Computed values

LiBeAs (space group P4/nmm) by r²SCAN+rVV10 → net magnetic moment μ 0.00 μB per atom
B2 O5 Si1 (space group P2₁) by PBE → net magnetic moment μ 0.00 μB per atom
scheelite-type CaSeO₄ by HSE06 → net magnetic moment μ 0.00 μB per atom
CrOs2Be (space group Fm-3m) by r2SCAN (remark: the magnetic order is undecided) → net magnetic moment μ 0.09 μB per atom
Cs1 O6 Sb1 Te1 (space group Imma) by PBE → net magnetic moment μ 0.00 μB per atom
Cu1 Ni6 O8 (space group Immm) by r2SCAN → net magnetic moment μ 0.05 μB per atom
Co2 Si3 (space group P-3m1) by r2SCAN → net magnetic moment μ 0.00 μB per atom
Cu2 F1 O4 P1 (space group Fddd) by r²SCANh → net magnetic moment μ 0.00 μB per atom
O6 Ru1 Ti2 (space group P4₂/mnm) by r²SCAN+U → net magnetic moment μ 0.00 μB per atom
ScCrC2 (space group P63/mmc) by PBE → net magnetic moment μ 0.00 μB per atom
B2 La1 Ru3 (space group P6/mmm) by PBE → net magnetic moment μ 0.00 μB per atom
Nb3 O7 (space group I-4m2) by r2SCAN → net magnetic moment μ 0.00 μB per atom
O6 Ru2 Sr1 (space group C2/m) by r2SCAN → net magnetic moment μ 0.00 μB per atom
As1 Cu1 Mg1 (space group Pnma) by r2SCAN → net magnetic moment μ 0.00 μB per atom
NiRhBi (space group Pnma) by r2SCAN → net magnetic moment μ 0.00 μB per atom
Al1 Bi2 Fe1 O6 (space group P2₁/c) by r²SCAN+U → net magnetic moment μ 0.00 μB per atom